Simulation summary

TmCrB4 in Pbam, orthorhombic; HSE06 (remark: 4f levels left out); calculated band gap: 0.00 eV
Ti4AuSiN2 in P-6m2, hexagonal; r2SCAN; calculated band gap: 0.00 eV
Cs6K3GaSb4 in P63/mmc, hexagonal; HSE06; calculated band gap: 1.40 eV
CuAu2ZnGa in P21/m, monoclinic; r2SCAN; calculated band gap: 0.00 eV
BiNb4Se8 in Imm2, orthorhombic; HSE06; calculated band gap: 0.00 eV
CrNp2Cl8 in C2/m, monoclinic; HSE06; calculated band gap: 2.80 eV
CuFe2Cl6 in Cc, monoclinic; HSE06; calculated band gap: 1.35 eV
AgPdSnSe4 in Imma, orthorhombic; HSE06; calculated band gap: 0.00 eV
ordered Hg0.25Cd0.75Te in I-42m, tetragonal; GW (G0W0@r2SCAN); calculated band gap: 1.27 eV [lab value: Hg0.25Cd0.75Te (alloy, F-43m): optical gap = 1.03 eV (film, electrodeposited, annealed at 300 C, optical absorption)]
Ca2Mn2O5 in Pbam; HSE06; calculated band gap: 3.48 eV
MgTiN2 in Pnma, orthorhombic; HSE06; calculated band gap: 1.65 eV
lanthanum zirconate in C2/m, monoclinic; HSE06; calculated band gap: 5.64 eV
C6H5FN2O in P21/c, monoclinic; HSE06; calculated band gap: 3.73 eV
BaReH9 in Cmcm; HSE06; calculated band gap: 5.10 eV
NiTa8Se8 in Pnma, orthorhombic; r2SCAN; calculated band gap: 0.00 eV
Li4FeCr3O8 in C2/m, monoclinic; r2SCAN+U; calculated band gap: 2.27 eV